Crystal	Space group	Case	Functional	Remark	Result
fluorinated bixbyite In₂O₃(111), F areal density 3.4 × 10¹⁴ cm⁻²	-	ligand transfer F* + GaCl3 → Cl* + GaFCl2, which hands Cl to a top In atom (originally bonded to 3 O and 3 F), A = 1.78 nm² per surface cell	r2SCAN+rVV10	this method missed its lab check on barriers; a higher saddle may lie on the way	E_TS − E_separated reactants -0.91 eV; reverse barrier from the adsorbed products 1.48 eV
tetragonal SrTiO₃(001) (clean, SrO-terminated)	-	etch step F2(g) → 2 F (each on 2 Sr) (F2 breaking its F-F bond), A = 1.21 nm² per surface cell	r2SCAN+rVV10	-	ZPE correction to the reaction energy (separated reactants → product) 0.02 eV
cubic W	Pm3̄n, no. 223	Ni at a substitutional site, lowest-energy inequivalent site	PBEsol on r2SCAN geometries	not checked against measurements	heat of solution of Ni from bulk nickel 0.47 eV
initially bare Ru(10-10), after adsorbing 6.5 F per nm²	-	reaction 1/2 F2(g) → F(surface), 0.92 nm² cell	RPBE//r2SCAN+rVV10	r2SCAN+rVV10 missed its lab check; its electronic state is in doubt; r2SCAN+rVV10's magnetism here may be an artefact	coverage-averaged reaction energy, 0 → this coverage -2.92 eV; mean energy of reaction for raising the coverage from 4.4 per nm² to this value -2.64 eV
Si-N bond breaking by F⁻(aq) in SiCN modeled as a SiF₃-NHCH₃ cluster	-	1 M etchant, 3 more waters treated explicitly, associative channel	B3LYP-D4/C-PCM	this method missed its lab check; ωB97M-V's Si-N barriers are far below those from measured etch rates	increase in Gibbs energy at 25 °C across the pair of points setting the barrier in ωB97M-V 50.7 kJ/mol
amorphous mixed oxide of indium, gallium and zinc in the atomic proportions 1:1:2	-	O atom (bonded to 2 In and 2 Zn at 1.90 to 2.39 Å), melt-quench model no. 8, without defects	r2SCAN with semicore states	such values missed their lab check; a learned potential made the glass	NQCC C_Q for ¹⁷O 2.15 MHz
a shorted capacitor of wurtzite Al0.67Sc0.33N (0001) between Mo(110) electrodes	-	8 cation planes thick, ordered alloy with zigzag chains of the rarer cation, bcc Mo strained to fit the film, abrupt single-domain model, with 1/3 N removed for each outermost cation at its top interface, polarized toward the top interface	LDA on r2SCAN+rVV10 geometries	the same calculation in HSE06 missed its lab check	electron barrier Φ_e at the interface with negative bound polarization charge 0.81 eV; conduction-band offset from the electrode Fermi level (P toward the interface) 0.74 eV; φ_Bp at the interface where P points from the electrode into the film 1.96 eV; Φ_p (P pointing toward the interface) 2.03 eV
Si(111)-(2×2) with adatoms and rest atoms and 7.8 HBr nm⁻² adsorbed on the initially clean surface	-	A = 1.53 nm² per surface cell	HSE06//r2SCAN+rVV10	a rebuilt layer, which a real surface needn't reach; r2SCAN+rVV10 missed its lab check on level shifts	valence band maximum of the slab's upper half relative to vacuum -6.04 eV; lowest empty level of the top half of the slab, measured from vacuum -4.26 eV
bare Mo(110)	-	band of the symmetric Mo-C stretch of CH3 bonded to three Mo (mixed with the rock of CH3 bonded to three Mo; one mode per cell) at the reacting site after the step GaMe3 → GaMe2* + Me*, 1.1 nm² cell	PBEsol	such values missed their lab check in r2SCAN+rVV10; the product may have lower forms	ν̃_harm 452 cm^-1
aqueous-phase HF attack cleaving the B–O linkage of a B(OH)₂-OSi(OH)₃ cluster representing borosilicate glass	-	4 additional explicit water molecules, 1 M etchant, associative pathway, not the lowest path found	ωB97M-V/C-PCM//B3LYP-D4	this method missed its lab check	ΔG‡ at 25 °C (maximum rise in G from the reactants or any prior minimum) 56.7 kJ/mol
monoclinic InGaZnO₄	P2/m, no. 10	N–N complex (N_O–N_O), Ga and Zn ordered in rows, charge -1, spin 1/2, on the O site with 2 Ga and 2 Zn at a mean 2.03 Å and the O site with 2 Ga and 2 Zn at a mean 2.03 Å, about C1 symmetry, nucleus: N with 2 Ga at 1.86 to 1.87 Å and 2 Zn at 1.94 to 2.07 Å, part of the defect, 3.32 Å from the atom with the most spin	PBEsol on HSE06 geometries	-	isotropic hyperfine parameter A_iso of ¹⁴N 1.35 MHz; ¹⁴N anisotropic hyperfine constant b (A∥ = a + 2b) 2.05 MHz; quadrupolar coupling constant C_Q for nitrogen-14 -1.17 MHz; integrated spin magnetization in the atom's Voronoi volume 0.041 electrons
Si dangling bond (backed by three O) with added NH2 near the interface of SiO2 on Si(110)	-	4.3 angstroms inside the SiO₂ (amorphous) from interface 2	HISS	one site in one model; the site was built around H, so may be tight; a lower structure may be missing; not checked against measurements	ΔE_pass vs. N₂ and H₂ molecules, Fermi level at the Si midgap (exothermic < 0) -3.35 eV; ΔE_pass (from NH₃, 1/2 H₂ released, E_F at Si midgap, negative if exothermic) -2.13 eV